First-principles data

formula; space group; system; functional; result
In3N2As; Cm; neutral As vacancy (site 1 of 2), 36-atom cell; rMS-RPBEl; density of states within about 0.4 eV of the Fermi energy 0.115 states/eV per atom
trigonal Hf4Ti2CN5; P3m1; neutral C monovacancy, cell size N_atoms = 48; mBEEF; density of states within about 0.4 eV of the Fermi energy 0.329 states/eV per atom
6R-CaSi2; -; -; optB86b-vdW; density of states within about 0.4 eV of the Fermi energy 0.182 states/eV per atom
tetragonal ScPt2Zn; I4/mmm; neutral Pt-on-Zn antisite, cell size N_atoms = 32; HSE03; density of states within about 0.4 eV of the Fermi energy 0.245 states/eV per atom
VCr2Pt8; Immm; -; vdW-DF2; "density of states within about 0.4 eV of the Fermi energy 0.835 states/eV per atom; spin polarization around the Fermi energy 23.37 %; highest spin moment of any atom 2.402 μB"
tetragonal Sr2YAg2; P4/mbm; Au-for-Ag substitution, 1 out of 12; optPBE-vdW; density of states within about 0.4 eV of the Fermi energy 0.921 states/eV per atom
triclinic AgIn6Au5Sn3; P1; neutral Au-on-In antisite (site 5 of 6), cell size N_atoms = 30; DFT-HSE06; density of states within about 0.4 eV of the Fermi energy 0.305 states/eV per atom
monoclinic HfTiTe4; P2/m; Ta-for-Hf substitution, 1 out of 4; rVV10; density of states within about 0.4 eV of the Fermi energy 0.545 states/eV per atom
ZrNbSn2S8; Pm; In substituting for Sn (site 2 of 2), 1 in 8; HSE06+D3(BJ); density of states within about 0.4 eV of the Fermi energy 0.155 states/eV per atom
cubic CrGa4; Im-3m; neutral Cr monovacancy, cell size N_atoms = 25; DFT-HSE06; density of states within about 0.4 eV of the Fermi energy 0.297 states/eV per atom
orthorhombic Sc3CuZn2CdSi2; Amm2; -; DFT-HSE06; density of states within about 0.4 eV of the Fermi energy 0.231 states/eV per atom
monoclinic WMo9Ge6; C2; Nb-for-Mo substitution (6-fold site), 1 out of 18; vdW-DF-cx; density of states within about 0.4 eV of the Fermi energy 0.677 states/eV per atom
tetragonal TaNb2W5; I4/mmm; Sc-for-Ta substitution, 1 out of 4; DFT-HSE06; density of states within about 0.4 eV of the Fermi energy 0.533 states/eV per atom
hexagonal Ta6Ga5; P6_3/mmc; -; TM; density of states within about 0.4 eV of the Fermi energy 0.429 states/eV per atom
TaN; P-62m; H substituting for N, 1 in 18; DFT-r2SCAN; density of states within about 0.4 eV of the Fermi energy 0.164 states/eV per atom
tetragonal IrZnGa4; I4/mcm; neutral Zn-on-Ga antisite, cell size N_atoms = 24; vdW-DF; density of states within about 0.4 eV of the Fermi energy 0.422 states/eV per atom